First-principles data

formula & space group & observed & theory & result \\
\hline
Sr2MnScO6 & Fm-3m & - & r2SCAN+U & volume magnetization μ_0M 0.38 T; spin polarization at E_F -99 % \\
lithium copper actinium fluoride Li4Cu3AcF12 & Im-3 & - & r2SCAN+U & volume magnetization μ_0M 0.11 T; spin polarization at E_F -100 % \\
C17H13ClCuN2O6 & P-1 & - & r2SCAN+rVV10 & volume magnetization μ_0M 0.029 T \\
Fe5Ga & C2/m & - & r2SCAN & volume magnetization μ_0M 2.05 T; spin polarization at E_F -18 % \\
Hf-V-Fe compound Hf4VFe5 & P4/mmm & - & r2SCAN & volume magnetization μ_0M 0.19 T; spin polarization at E_F 13 % \\
calcium manganese tungsten oxide Ca3Mn2WO9 & P2_1/c & - & r2SCAN+U & volume magnetization μ_0M 0.54 T \\
iron germanide Fe5Ge & P-3m1 & - & r2SCAN & volume magnetization μ_0M 2.09 T; spin polarization at E_F -47 % \\
Mn3Ni4Al & I4/mmm & - & r2SCAN & volume magnetization μ_0M 1.70 T; spin polarization at E_F -19 % \\
BaMoFeP2 & I-4m2 & - & r2SCAN & volume magnetization μ_0M 0.29 T; spin polarization at E_F -40 % \\
CsK2PtO2 & Pnnm & - & r2SCAN+rVV10 & volume magnetization μ_0M 0.082 T \\
manganese rhodium titanium sulfide MnRhTiS4 & Cm & - & r2SCAN & volume magnetization μ_0M 0.39 T; spin polarization at E_F -92 % \\
copper uranium fluoride CuUF6 & P-1 & - & r2SCAN+U & volume magnetization μ_0M 0.096 T \\
platinum vanadium sulfide Pt2VS6 & P-1 & - & r2SCAN+rVV10 & volume magnetization μ_0M 0.067 T \\
Sr-Ca-Ga compound Sr2CaGa & I-4 & - & r2SCAN & volume magnetization μ_0M 0.038 T; spin polarization at E_F 97 % \\
CeCrP2N6 & C2/c & - & r2SCAN & volume magnetization μ_0M 0.22 T; spin polarization at E_F 100 % \\
Fe-Co compound Fe3Co & P4/nmm & Fe3Co (phase not stated): saturation magnetisation = 2.504 T (298 K) & r2SCAN & volume magnetization μ_0M 2.51 T; spin polarization at E_F -30 % \\
Cu3Mn3Te2O16 & Cm & - & r2SCAN+U & volume magnetization μ_0M 0.087 T; spin polarization at E_F 100 % \\
K2Cu(SeO4)2·6H2O & P2_1/c & - & r2SCAN & volume magnetization μ_0M 0.034 T \\
V3Fe4Zn & R-3m & - & r2SCAN & volume magnetization μ_0M 0.55 T; spin polarization at E_F -18 % \\
sodium lithium cerium chloride Na2LiCeCl6 & P2_1/c & - & r2SCAN+U & volume magnetization μ_0M 0.047 T \\
sodium uranium plutonium selenide Na2UPu2Se6 & C2/m & - & r2SCAN+rVV10 & volume magnetization μ_0M 0.45 T \\
Cr-Mn-Fe compound CrMnFe2 & F-43m & - & r2SCAN & volume magnetization μ_0M 1.17 T; spin polarization at E_F 80 % \\
ordered TaTe1.5S0.5 & P-6m2 & - & r2SCAN+rVV10 & volume magnetization μ_0M 0.11 T; spin polarization at E_F -22 % \\
Rb4BaPu3O12 & Im-3m & - & r2SCAN & volume magnetization μ_0M 0.20 T \\
LaEu2SnN & P4/mmm & - & r2SCAN+rVV10 & volume magnetization μ_0M 1.27 T; spin polarization at E_F 93 % \\
cesium palladium uranium sulfide Cs2Pd4U6S17 & P4/mnc & - & r2SCAN & volume magnetization μ_0M 0.20 T \\
Mn23B3C3 & R3m & - & r2SCAN & volume magnetization μ_0M 0.15 T; spin polarization at E_F -11 % \\
Ni-Cu-Sn compound Ni6CuSn & P-6m2 & - & r2SCAN & volume magnetization μ_0M 0.32 T; spin polarization at E_F -64 % \\
CoPtGe & P21/m & - & r2SCAN & volume magnetization μ_0M 0.40 T; spin polarization at E_F -46 % \\
Ba-Cu compound Ba3Cu & P4/mmm & - & r2SCAN & volume magnetization μ_0M 0.004 T; spin polarization at E_F 2 % \\
Co-Au-Zn compound Co2AuZn3 & Cmmm & - & r2SCAN & volume magnetization μ_0M 0.44 T; spin polarization at E_F 25 % \\
Ti4Ni3Pd2 & C2/m & - & r2SCAN & volume magnetization μ_0M 0.23 T; spin polarization at E_F 52 % \\